Calculated properties

formula	case	theory	remark	electronic reaction energy [eV]	reaction free energy with each gas at 1 bar (200 °C) [eV]	reaction free energy with each gas at 1 bar (300 °C) [eV]	reaction free energy with each gas at 1 bar (400 °C) [eV]
reaction Ru(Me-amd)2(CO)2(g) → Ru(s) + 1/2 C2H4(g) + 4 HCN(g) + 2 CO(g) + 3 CH4(g)	Me-amd: N,N'-dimethylacetamidinate	r2SCAN+rVV10//rev-vdW-DF2	this method missed its lab check, putting depositions too far uphill	6.87	0.18	-1.05	-2.27
the reaction Mo((CH3)3CN)2(N(CH3)2)2(g) + 9 CH3CH2OH(g) → Mo(s) + 9 CH3CHO(g) + 2 N2(g) + 12 CH4(g)	-	RPBE//rev-vdW-DF2	this method missed its lab check, putting depositions too far uphill	-2.81	-13.50	-15.38	-17.25